DFT results

electron-impact fragmentation of RuBr₄ gas into the cation RuBr₃⁺ and the atomic anion Br⁻; ωB97M-V//ωB97X-D3(BJ) (remark: not checked against measurements; a ground state's spin is unsure); thermochemical onset at 0 K 7.95 eV
a-SiO₂ (4.1 OH/nm²), HfCl4 adsorbed on a full inhibitor layer of butylphosphonic acid (bound by BuPO3H2 + OH* → PC4H10O3* + H2O; 3.4 per nm²), less one molecule per cell,, 1.45 nm² cell; transition-state theory on ωB97M-V//r2SCAN+rVV10 (remark: not checked against measurements; one patch of a glass that a learned potential made; the slab has a lower form; with estimated vibrations); Arrhenius parameter Ea of molecular desorption at 250 °C 2.63 eV; log10(k_des/s⁻¹) for molecular desorption at 150 °C -13.4; log10(k_des/s⁻¹) for molecular desorption at 250 °C -7.4; log10(k_des/s⁻¹) for molecular desorption at 350 °C -3.3
gas-phase reaction IrCp(CO)(PH3) → IrCp(CO) + PH3; ωB97M-V//PBE0-D3(BJ) (remark: not checked against measurements; a ground state's spin is unsure); bond dissociation enthalpy at 298 K 237.1 kJ/mol; ΔG_rxn at 298 K and 1 bar 187 kJ/mol; ΔG_rxn at 500 K and 1 bar 153 kJ/mol; ΔG_rxn at 700 K and 1 bar 119 kJ/mol
amorphous gallium zinc oxide with an atomic Ga:Zn ratio of 1:5, O atom (bonded to 1 Ga and 3 Zn at 1.81 to 2.06 Å), defect-free, quenched sample 1; HSE06 on r2SCAN geometries (remark: such values missed their lab check; a learned potential made the glass); ¹⁷O quadrupole coupling constant (C_Q) 4.00 MHz
monoclinic InGaZnO₄ (P2/m), Mg_Zn-Fᵢ associate, Ga and Zn ordered in rows, charge -1; r²SCAN; average Bader charge of 3 O atoms 2.0 Å from the defect center -1.34 e; Bader charge on a single Ga atom at 2.5 Å from the defect centre 1.98 e; Bader charge on a single Zn atom at 2.5 Å from the defect centre 1.38 e; Bader charge on a single O atom at 2.7 Å from the defect centre -1.35 e; Bader charge on a single O atom at 3.0 Å from the defect centre -1.37 e; average Bader charge of 3 O atoms 3.1 Å from the defect center -1.28 e
amorphous Ga-Zn oxide (Ga:Zn = 2:1), Ga atom (bonded to 5 O; to 4 O without the defect; 3.80 Å from the defect) at interstitial H (charge -1; as H on metal; nearest metals Ga at 1.7 Å, Ga at 1.8 Å, Ga at 3.2 Å, Ga at 3.3 Å and Ga at 3.6 Å); HSE06 on r2SCAN geometries (remark: such values missed their lab check; a learned potential made the glass; usually not the lowest form at this charge; includes a lasting rearrangement of the glass); gallium-71 quadrupolar coupling C_Q 24.0 MHz
the reaction RuO(MeCp)* → RuO* + (MeCp)* on Ru(0001); rev-vdW-DF2 (remark: this method puts whole depositions too far uphill); ΔE of reaction with adsorbates at infinite separation -0.11 eV
monoclinic HfO₂ (P2₁/c), Ru_Hf center, charge -3, spin 1/2, about C1 symmetry, nucleus: O with 3 Hf at 2.04 to 2.15 Å, 3.13 Å from the atom with the most spin; PBEsol on HSE06 geometries (remark: this charge is never the stable one); isotropic hyperfine parameter a for ¹⁷O -10.0 MHz; uniaxial hyperfine constant b of the oxygen-17 nucleus (A∥ = a + 2b) -2.63 MHz; ¹⁷O quadrupole coupling constant 0.69 MHz; local spin population from Voronoi analysis 0.025 electrons
amorphous indium zinc oxide with an atomic In:Zn ratio of 1:2, Zn atom (neighbours O at 1.89, 1.95 and 1.99 Å; nearest metal Zn at 2.58 Å; 1.8 Å from the defect) with the most spin in its sphere at an O vacancy (charge +1; the missing O was bonded to 3 In and 2 Zn; nearest metals Zn at 1.8 Å, In at 2.2 Å, In at 2.4 Å, Zn at 2.5 Å and In at 2.7 Å); r²SCAN (remark: not checked against measurements; a learned potential made the glass; it may ionize in a larger cell; the isotropic part lacks core polarization; this form is never the stable one in HSE06); isotropic ⁶⁷Zn hyperfine coupling constant 209 MHz; smallest-magnitude ⁶⁷Zn A-tensor principal component 200 MHz; intermediate-magnitude principal component of the zinc-67 hyperfine interaction 200 MHz; largest-magnitude principal component of the zinc-67 hyperfine interaction 226 MHz
reaction Ti(CH3C(CH2)CH3)CpCl2* → TiCpCl2* + CH3C(CH2)CH3* on Al-terminated Al3Ti(110); RPBE//rev-vdW-DF2 (remark: this method puts whole depositions too far uphill); ΔE of reaction with adsorbates at infinite separation -1.51 eV
zircon-type HfSiO₄, Ta_Hf center; r²SCAN (remark: the spin is unsure); no. of unpaired e⁻ (charge +1) 0.0; no. of unpaired e⁻ (charge 0) 1; no. of unpaired e⁻ (charge -1) 2; Ta local moment for q = 0 (PAW sphere) 0.76 μB; Ta local moment for q = -1 (PAW sphere) 1.44 μB
gas-phase dissociative electron attachment e⁻ + YCl2(NHMe) → YCl(NHMe) + Cl⁻; PBE0-D3(BJ)//ωB97X-D3(BJ) (remark: not checked against measurements); thermochemical onset at 0 K 1.80 eV